Computed values

Compound & System & Theory & Bond length from Zn to the ligand's phenolic O [Å] \\
\hline
Zn(C$_6$H$_4$O$_2$)$_2$²⁻ (aq) & distorted tetrahedral, singlet, ligand bound by 4 phenolic O; ligand, in any protonation state: catecholate & B3LYP-D4/C-PCM with no outer waters & 1.988 \\